Calculated properties

Calculations on the aqueous equilibrium [Cu(C2H3O2)2]⁻ + C2H3O2⁻ ⇌ [Cu(C2H3O2)3]²⁻ (ligand, in any protonation state: acetate) with ωB97M-V/SMD//B3LYP-D4 with 12 explicit outer waters plus a DLPNO-CCSD(T) correction found without them (remark: the same calculation in ωB97M-V/SMD missed its lab check; the method's mean absolute error on like measurements is 2.3 log units) yield a log10 of the complex formation constant at 25 °C of -2.0.

With PBE0-D3(BJ)/SMD//B3LYP-D4 with no outer waters, we obtain for the reaction [Hg(C$_2$H$_3$N$_3$)(H$_2$O)$_5$]²⁺ + C$_2$H$_3$N$_3$ ⇌ [Hg(C$_2$H$_3$N$_3$)$_2$(H$_2$O)$_3$]²⁺ + 2 H$_2$O in aqueous solution (ligand, in any protonation state: 1,2,4-triazole) (remark: the same calculation in ωB97M-V/SMD missed its lab check; the method's mean absolute error on like measurements is 10.0 log units; a structure keeps a stray imaginary mode) a log10 of the complex formation constant at 25 °C of 7.7.

With r2SCAN-D4/SMD//B3LYP-D4 with no outer waters, we obtain for the formation of [Mn(HNO$_3$)(OH)(H$_2$O)$_4$]²⁺ from [Mn(H$_2$O)$_6$]³⁺ and NO$_3$⁻ in aqueous solution with release of H$_2$O (ligand, in any protonation state: nitrate) (remark: the same calculation in ωB97M-V/SMD missed its lab check; the method's mean absolute error on like measurements is 10.1 log units) a log10 of the complex formation constant at 25 °C of 6.9.

With r2SCAN-D4/SMD//B3LYP-D4 with 12 explicit outer waters, we obtain for the aqueous equilibrium [Ir(H2O)6]³⁺ + C2H3O2⁻ ⇌ [Ir(C2H3O2)(H2O)5]²⁺ + H2O (ligand, in any protonation state: acetate) (remark: the same calculation in ωB97M-V/SMD missed its lab check; the method's mean absolute error on like measurements is 2.9 log units) a log10 of the complex formation constant at 25 °C of 6.6.

With ωB97M-V/SMD//B3LYP-D4 with 12 explicit outer waters, we obtain for [Au(C$_2$H$_3$N$_3$)(OH)](aq) + C$_2$H$_2$N$_3$⁻(aq) ⇌ [Au(C$_2$H$_2$N$_3$)$_2$]⁻(aq) + H$_2$O (ligand, in any protonation state: 1,2,4-triazole) (remark: this method missed its lab check; the method's mean absolute error on like measurements is 2.5 log units) a log10 of the complex formation constant at 25 °C of 12.8 and a standard reaction Gibbs energy at 25 °C of -73.0 kJ mol⁻¹.

With r2SCAN-D4/SMD//B3LYP-D4 with 12 explicit outer waters, we obtain for the aqueous equilibrium [Ge(H2O)4]²⁺ + HPO4²⁻ ⇌ [Ge(H2PO4)(OH)(H2O)] + 2 H2O (ligand, in any protonation state: phosphate) (remark: the same calculation in ωB97M-V/SMD missed its lab check; the method's mean absolute error on like measurements is 2.9 log units) a log10 of the complex formation constant at 25 °C of 9.1.

With PBE0-D3(BJ)/SMD//B3LYP-D4 with no outer waters, we obtain for the aqueous-phase ligand substitution [Hg(H$_2$O)$_6$]²⁺ + Br⁻ → [HgBr(H$_2$O)$_4$]⁺ + 2 H$_2$O (remark: the same calculation in ωB97M-V/SMD missed its lab check; the method's mean absolute error on like measurements is 10.0 log units) a log10 of the complex formation constant at 25 °C of 20.2.

With ωB97M-V/SMD//B3LYP-D4 with no outer waters, we obtain for the reaction [Fe(CN)$_2$(H$_2$O)$_4$]⁺ + CN⁻ ⇌ [Fe(CN)$_3$(H$_2$O)$_3$] + H$_2$O in water (ligand, in any protonation state: cyanide) (remark: this method missed its lab check; the method's mean absolute error on like measurements is 9.3 log units) a log10 of the complex formation constant at 25 °C of 17.6.

Calculations on the formation of [Ce(C$_6$H$_4$NO$_2$)(H$_2$O)$_7$]²⁺ from [Ce(H$_2$O)$_8$]³⁺ and C$_6$H$_4$NO$_2$⁻ in aqueous solution with release of H$_2$O (ligand, in any protonation state: picolinate) with r2SCAN-D4/SMD//B3LYP-D4 with 12 explicit outer waters (remark: the same calculation in ωB97M-V/SMD missed its lab check; the method's mean absolute error on like measurements is 2.9 log units; Ce's f orbital was held fixed, which can move it by several kJ/mol) yield a log10 of the complex formation constant at 25 °C of 5.9.

With r2SCAN-D4/SMD//B3LYP-D4 with no outer waters, we obtain for the aqueous equilibrium [Pb(SO4)(H2O)3] + SO4²⁻ ⇌ [Pb(SO4)2(H2O)3]²⁻ (ligand, in any protonation state: sulfate) (remark: the same calculation in ωB97M-V/SMD missed its lab check; the method's mean absolute error on like measurements is 10.1 log units) a log10 of the complex formation constant at 25 °C of 6.1.

With ωB97M-V/SMD//B3LYP-D4 with no outer waters, we obtain for [Ag(C$_2$H$_8$N$_2$)(H$_2$O)$_2$]⁺(aq) + C$_2$H$_8$N$_2$(aq) ⇌ [Ag(C$_2$H$_8$N$_2$)$_2$]⁺(aq) + 2 H$_2$O (ligand, in any protonation state: ethylenediamine) (remark: this method missed its lab check; the method's mean absolute error on like measurements is 9.3 log units) a log10 of the complex formation constant at 25 °C of 6.8 and a standard reaction Gibbs energy at 25 °C of -38.9 kJ mol⁻¹.

Calculations on C$_6$H$_{12}$NO$_4$⁻ binding to [Fe(H$_2$O)$_6$]³⁺ in water to give [Fe(C$_6$H$_{12}$NO$_4$)(H$_2$O)$_2$]²⁺ with release of 4 H$_2$O (ligand, in any protonation state: bicinate) with LC-ωPBE-D3(BJ)/SMD//B3LYP-D4 with no outer waters (remark: the same calculation in ωB97M-V/SMD missed its lab check; the method's mean absolute error on like measurements is 10.4 log units) yield a log10 of the complex formation constant at 25 °C of 29.8.

With ωB97M-V/C-PCM//B3LYP-D4 with no outer waters, we obtain for the aqueous equilibrium [Cr(C2H4NO2)(H2O)4]²⁺ + C2H4NO2⁻ ⇌ [Cr(C2H4NO2)2(H2O)2]⁺ + 2 H2O (ligand, in any protonation state: glycinate) (remark: the same calculation in ωB97M-V/SMD missed its lab check) a log10 of the complex formation constant at 25 °C of 26.4.

With ωB97M-V/SMD//B3LYP-D4 with 12 explicit outer waters, we obtain for the reaction [Ti(H$_2$O)$_6$]³⁺ + SO$_4$²⁻ ⇌ [Ti(SO$_4$)(H$_2$O)$_5$]⁺ + H$_2$O in aqueous solution (ligand, in any protonation state: sulfate) (remark: this method missed its lab check; the method's mean absolute error on like measurements is 2.5 log units) a log10 of the complex formation constant at 25 °C of 5.5 and a standard reaction Gibbs energy at 25 °C of -31.3 kJ mol⁻¹.

Calculations on [Au(C$_2$H$_8$NO)(OH)(H$_2$O)$_2$]³⁺(aq) + C$_2$H$_7$NO(aq) ⇌ [Au(C$_2$H$_7$NO)$_2$(H$_2$O)]³⁺(aq) + 2 H$_2$O (ligand, in any protonation state: ethanolamine) with ωB97M-V/C-PCM//B3LYP-D4 with no outer waters (remark: the same calculation in ωB97M-V/SMD missed its lab check; a structure keeps a stray imaginary mode) yield a log10 of the complex formation constant at 25 °C of 23.6.

Calculations on [Ga(H$_2$O)$_6$]³⁺(aq) + C$_4$H$_{13}$N$_3$(aq) ⇌ [Ga(C$_4$H$_{13}$N$_3$)(H$_2$O)$_3$]³⁺(aq) + 3 H$_2$O (ligand, in any protonation state: diethylenetriamine) with ωB97M-V/C-PCM//B3LYP-D4 with no outer waters (remark: the same calculation in ωB97M-V/SMD missed its lab check) yield a log10 of the complex formation constant at 25 °C of 33.7.